| compound | space group | theory | CIELAB lightness | CIELAB a* (+ red, − green) | b* (CIELAB color) | C* value in CIELAB color space |
|---|---|---|---|---|---|---|
| Al2Zn4MgBa | R-3m, no. 166 | DFT-r2SCAN | 84 | 1 | -5 | 5 |
| SnZnZr6 | Pm-3, no. 200 | DFT-r2SCAN | 83 | 1 | 3 | 3 |
| Al2La5Ge2 | Cmce, no. 64 | DFT-r2SCAN | 76 | -1 | 1 | 2 |
| Pd9SrSb2 | I41/amd, no. 141 | DFT-r2SCAN | 81 | -1 | 1 | 2 |
| CoTi4Ge | P4/mcc, no. 124 | DFT-r2SCAN | 76 | 1 | 0.00 | 1 |
| Ga3Pd5 | Cmmm, no. 65 | DFT-r2SCAN | 81 | -2 | 2 | 3 |
| AuAg4La | F-43m, no. 216 | DFT-r2SCAN | 76 | 7 | -3 | 8 |
| InPd4Sb12 | Im-3, no. 204 | r2SCAN+rVV10 | 80 | 2 | -3 | 4 |
| YScAg2 | Fm-3m | DFT-r2SCAN | 73 | 0.00 | 24 | 24 |
| ScMg5In6 | Immm | DFT-r2SCAN | 87 | 1 | -1 | 2 |
| Ga2Mg3Sr | C2/m, no. 12 | DFT-r2SCAN | 82 | 1 | -1 | 1 |
| TiCuGe2 | P4/nmm | DFT-r2SCAN | 80 | -2 | 4 | 5 |